Calculations on HfPdAgAl in F-43m (on the lattice of HfPdAgIn) with DFT (PBEsol) yield an e-ph coupling constant of 0.775 and an electronic MFP λe (T = 300 K) of 3.199 nm. Calculations on La2RhGe in Amm2 with DFT (PBEsol) (remark: doubtful) yield an e-ph coupling constant of 2.040 and an electronic MFP λe (T = 300 K) of 0.879 nm. With DFT (PBEsol), we obtain for LiPdP in F-43m (on the lattice of CuPdP) an e-ph coupling constant of 0.666 and an electronic MFP λe (T = 300 K) of 5.210 nm. Calculations on TaW2MoSi8 (tantalum tungsten molybdenum silicide) in Pmmm with r2SCAN meta-GGA yield an e-ph coupling constant of 0.243 and an electronic MFP λe (T = 300 K) of 10.95 nm. Calculations on Ca3InO in Pm-3m with DFT (PBEsol) (remark: doubtful: two programs disagree under PBEsol) yield an e-ph coupling constant of 0.674. With DFT (PBEsol), we obtain for fcc Ir an e-ph coupling constant of 0.392 and an electronic MFP λe (T = 300 K) of 9.290 nm. As measured, it has an electron–phonon coupling constant of 0.34 (by McMillan's formula). Calculations on MgCu2-type CaAl2 with r2SCAN meta-GGA yield an e-ph coupling constant of 0.338 and an electronic MFP λe (T = 300 K) of 12.00 nm. With r2SCAN meta-GGA, we obtain for TaTiMo2P4 (tantalum titanium molybdenum phosphide) in Pmm2 an e-ph coupling constant of 0.202 and an electronic MFP λe (T = 300 K) of 9.981 nm. Calculations on BaSrGaGe (barium strontium gallium germanide) in Amm2 with r2SCAN meta-GGA (remark: doubtful) yield an e-ph coupling constant of 0.340 and an electronic MFP λe (T = 300 K) of 4.030 nm. With r2SCAN meta-GGA, we obtain for NbTaWMo in Cmm2 an e-ph coupling constant of 0.395 and an electronic MFP λe (T = 300 K) of 10.71 nm. Calculations on intermetallic MgPtAgIn in F-43m (fixed MgPtCuIn cell) with r2SCAN meta-GGA (remark: doubtful: two programs disagree under PBEsol) yield an e-ph coupling constant of 0.302. With DFT (PBEsol), we obtain for PdNiGe2 (palladium nickel germanide) in Pmc21 an e-ph coupling constant of 0.260 and an electronic MFP λe (T = 300 K) of 10.89 nm. With r2SCAN meta-GGA, we obtain for La2ScGe2 (lanthanum scandium germanide) in Immm an e-ph coupling constant of 0.302 and an electronic MFP λe (T = 300 K) of 4.458 nm. Calculations on intermetallic Y2RhCdAl4 in Amm2 with r2SCAN meta-GGA yield an e-ph coupling constant of 0.359 and an electronic MFP λe (T = 300 K) of 7.112 nm. With DFT (PBEsol), we obtain for intermetallic MgRuIrGa in F-43m (fixed MgRuIrSn cell) an e-ph coupling constant of 0.769 and an electronic MFP λe (T = 300 K) of 3.148 nm. Calculations on TaMoW2 in Fm-3m with DFT (PBEsol) (remark: doubtful: two programs disagree under PBEsol) yield an e-ph coupling constant of 0.261.